The (11-20) surface plane of ordered In0.75Al0.25As in #156 (d_slab = 6.3 Å) was studied in optPBE-vdW, where its electron affinity equals 4.42 eV.

Within r2SCAN, the (11-20) surface plane of AlB3P2As2 in #156 (d_slab = 5.1 Å) is found to have an electron affinity of 5.34 eV.

Within LDA, the (110) surface plane of NaTl2AlF6 in #225 (d_slab = 5.9 Å) is found to have an electron affinity of 3.05 eV.

Within r2SCAN+D3(BJ), a 2D sheet of Hf3Zr2S6Te4 in #8 (2-layer-thick film) is found to have an electron affinity of 4.98 eV.

A thin film exposing the (110) face of Cs2In2As2S (≈12-Å-thick layer with the outermost Cs substituted by Tl, indices in the ordered crystal's lattice basis) was studied in HSE12, where its electron affinity equals 3.09 eV.

Within r2SCAN, the (100) surface plane of Nb3AsP2 in #43 (d_slab = 3.6 Å) is found to have an electron affinity of 4.31 eV.

The (100) surface plane of CdSeO4 in #31 (d_slab = 6.6 Å) was studied in HSE06@PBE, where its electron affinity equals 4.99 eV.

The (001) surface plane of SrSnF6 in #225 (d_slab = 8.7 Å) was studied in LDA, where its electron affinity equals 4.22 eV.